DFT results

ordered BeSe<sub>0.5</sub>S<sub>0.5</sub>(11-20) [P3m1]; r²SCAN; surface energy per unit area: 0.50 J m⁻²
ScMo3B8 [Fmmm], (111) surface; r²SCAN; surface energy per unit area: 1.72 J m⁻²
TiRu<sub>2</sub>Sb(213) [I4/mmm]; r²SCAN; surface energy per unit area: 1.52 J m⁻²
Hg<sub>4</sub>Ti<sub>3</sub>B<sub>4</sub>(0001) [P-3m1]; r²SCAN; surface energy per unit area: 0.36 J m⁻²
N<sub>3</sub>SO<sub>2</sub>F(110) [Cc]; r2SCAN+rVV10; surface energy per unit area: 0.15 J m⁻²
Rh<sub>3</sub>La<sub>4</sub>(100) [I-43d]; r2SCAN+rVV10 (remark: perhaps lowered by a distortion); surface energy per unit area: 1.07 J m⁻²
Zn2Mo3O8 [P63mc], (10-12) surface; r2SCAN+U (remark: may be polar); surface energy per unit area: 1.41 J m⁻²
Bi8Se [P-3m1], (01-13) surface; r2SCAN+D4; surface energy per unit area: 0.34 J m⁻²
CoFeWTaGeSi(001) [P1], no spin; r²SCAN (remark: may be polar); surface energy per unit area: 3.01 J m⁻²
RhRu<sub>2</sub>Ge<sub>3</sub>(011) [P2<sub>1</sub>2<sub>1</sub>2<sub>1</sub>]; r²SCAN; surface energy per unit area: 1.43 J m⁻²
Pd<sub>2</sub>Ni<sub>13</sub>(1-10) [P-1]; r²SCAN; surface energy per unit area: 2.08 J m⁻²
Hf<sub>12</sub>O<sub>23</sub>(001) [P1]; r²SCAN (remark: may be polar); surface energy per unit area: 1.53 J m⁻²
ScYS<sub>3</sub>(101) [Pnma]; r2SCAN+rVV10; surface energy per unit area: 0.94 J m⁻²
LuCa<sub>5</sub>Ge<sub>3</sub>(031) [Imm2]; GGA-PBEsol; surface energy per unit area: 0.62 J m⁻²
Cu2RuSiSe4 [I-42m], (102) surface; r²SCAN; surface energy per unit area: 0.26 J m⁻²
Os<sub>2</sub>CaSi<sub>2</sub>(001) [I4/mmm]; r²SCAN; surface energy per unit area: 1.37 J m⁻²
Ti<sub>4</sub>Li<sub>2</sub>N<sub>5</sub>(0001) [P-3m1]; r²SCAN; surface energy per unit area: 0.30 J m⁻²
W<sub>2</sub>ZrSrN<sub>6</sub>(110) [C2/c]; r²SCAN (remark: perhaps lowered by a distortion); surface energy per unit area: 1.19 J m⁻²
ThCaSi<sub>2</sub>(22-1) [C2/c]; r²SCAN; surface energy per unit area: 0.93 J m⁻²
Lu<sub>2</sub>CaO<sub>4</sub>(110) [Cmcm]; r²SCAN; surface energy per unit area: 1.42 J m⁻²
Sc3Ag2Zn2 [Immm], (100) surface; r²SCAN; surface energy per unit area: 1.27 J m⁻²
TcMo<sub>3</sub>V<sub>4</sub>(100) [I4/mmm]; r²SCAN; surface energy per unit area: 3.00 J m⁻²
Zn<sub>3</sub>CuPt<sub>9</sub>Ni<sub>2</sub>Sc(201) [Pmmm]; r²SCAN; surface energy per unit area: 1.84 J m⁻²
ordered Ba<sub>1.5</sub>Sr<sub>0.5</sub>Ge(110) [Pmc2<sub>1</sub>]; r²SCAN; surface energy per unit area: 0.52 J m⁻²